{"formula": "non-crystalline SiO2 with 4.1 surface OH groups per square nanometer", "case": "reaction [C2H3O2]* + Hf(MeCp)2Me(OMe) → Me* + [C2H3O2]Hf(MeCp)2(OMe) (Hf(MeCp)2Me(OMe) = methoxo(methyl)bis(methylcyclopentadienyl)hafnium) at a full inhibitor layer of acetic acid (bound by AcOH + OH* → C2H3O2* + H2O; 3.4 per nm²), 1.45 nm² supercell", "xc": "rev-vdW-DF2//r2SCAN+rVV10", "remark": "not checked against measurements; an unconfirmed saddle; one patch of a glass that a learned potential made; the slab has a lower form", "TS energy relative to separated reactants [eV]": 1.11, "surface reaction barrier starting from the adsorbed state [eV]": 1.87}
{"formula": "gas-phase dissociation tBuNH2 → CH3C(CH2)(CH3)NH2 + H", "case": "parent molecule: tert-butylamine", "xc": "PBE0-D3(BJ)//ωB97X-D3(BJ)", "remark": "not checked against measurements", "D_0 [eV]": 4.15}
{"formula": "Al2O3/Rh(110) interface with fcc Rh and a thin melt-quenched Al2O3 layer", "case": "layer coverage 49 nm⁻², mean over 2 configurations, surface supercell area 123 Å²", "xc": "DFT (r2SCAN)", "remark": "a learned potential made the layer", "average Rh–Al bond length between deposited atoms and the substrate [angstrom]": 2.86, "average Rh–O bond length between deposited atoms and the substrate [angstrom]": 2.23}
{"formula": "lone indium atom on a free-standing one-layer h-BN membrane with a 21.8° pentagon/heptagon tilt grain boundary of the N-N bonded type", "case": "adsorption from the upper side, 96 sheet atoms per supercell", "xc": "HSE06+rVV10 on r2SCAN+rVV10 geometries", "remark": "the cell has a second, opposite boundary", "absolute HOMO level on the vacuum scale, atom side [eV]": -5.80, "lowest unoccupied level relative to vacuum on the atom side [eV]": -2.97}
{"formula": "B2 ZnSc", "case": "structure optimized with r2SCAN", "xc": "DFT-PBEsol", "vF (Fermi-surface average) [×10⁵ m/s]": 4.16}
{"formula": "isolated F⁰–La⁰ atom pair", "case": "lowest state found, head-on (180° c.m. scattering), c.m. energies", "xc": "scalar-relativistic Hartree-Fock", "remark": "not checked against measurements", "minimum internuclear distance at a collision energy of 1000 eV [angstrom]": 0.4931}
{"formula": "an isolated pair of neutral He and Ar atoms", "case": "lowest electronic state found, relative to the separate atoms", "xc": "scalar-relativistic ωB97M-V", "remark": "the same calculation in r2SCAN missed its lab check on noble gases' repulsion below 80 eV", "interaction energy ΔE_int at 1.2 Å [eV]": 10.76, "interaction energy ΔE_int at 1.3 Å [eV]": 7.771, "interaction energy ΔE_int at 1.4 Å [eV]": 5.550, "interaction energy ΔE_int at 1.5 Å [eV]": 3.924, "interaction energy ΔE_int at 1.6 Å [eV]": 2.750, "interaction energy ΔE_int at 1.8 Å [eV]": 1.318}
{"formula": "MgO", "sg": "Fm-3m", "case": "As on O's site, charge -1, no free-carrier scattering, 1e20 defects/cm³", "xc": "PBEsol (partly with r2SCAN force constants) + T-matrix and Boltzmann transport", "remark": "the same calculation in r2SCAN missed its lab check on dopants that give free carriers; the defect's scattering is probably a little low", "lattice thermal conductivity reduction at 300 K [%]": 35, "Δ(1/κ) at 300 K [m K/kW]": 10}
{"formula": "α-alumina", "case": "vacancy–vacancy complex (V(O)–V(O)), q = -1, S = 1/2, approximately Ci symmetry", "xc": "PBEsol on HSE06 geometries", "total aluminum spin population [electrons]": 0.73, "total oxygen spin population [electrons]": 0.27}
{"formula": "gaseous MoCl(NH2)", "case": "name: amidochloromolybdenum", "xc": "binary-encounter-Bethe (BEB) theory on Hartree-Fock orbitals with an ωB97M-V threshold", "remark": "not checked against measurements; Hartree-Fock's electronic state may differ from DFT's", "total ionisation cross section σ_ion for 10 eV electrons [Å²]": 0.225, "total ionisation cross section σ_ion for 12 eV electrons [Å²]": 0.700, "total ionisation cross section σ_ion for 15 eV electrons [Å²]": 2.28, "total ionisation cross section σ_ion for 20 eV electrons [Å²]": 4.82, "total ionisation cross section σ_ion for 30 eV electrons [Å²]": 8.00, "total ionisation cross section σ_ion for 50 eV electrons [Å²]": 10.4}
{"formula": "clean (0001) surface of ruthenium", "case": "Ga atom (in C2H6Ga; bonded to 2 C, and to 3 Ru of the surface) of the adsorbed product of the step GaMe3 → GaMe2* + Me*, coverage 0.99 × 10¹⁴ cm⁻²", "xc": "r2SCAN on r2SCAN+rVV10 geometries", "remark": "the product may have lower forms", "Bader charge on Ga in the ground state [e]": 0.82, "final-state Bader charge of Ga, including the core-hole charge [e]": 0.79, "increase in the adsorbate's Bader electron population with the core hole (an overestimate of the charge transfer)": 0.95}
{"formula": "p(2×1)-O/Mo(110) (0.5 ML, threefold hollow)", "case": "C atom (in C2H5S; bonded to 2 H, C and S) of reacted EtSH (split into C2H5S (on Mo) and H (on Mo)), coverage 0.89 × 10¹⁴ cm⁻²", "xc": "r2SCAN+rVV10", "remark": "other products may be lower", "C-H bond distance [angstrom]": 1.09, "C–C bond length [angstrom]": 1.51, "C-S bond distance [angstrom]": 1.85, "z coordinate relative to the highest non-hydrogen atom of the slab without adsorbate [angstrom]": 2.4}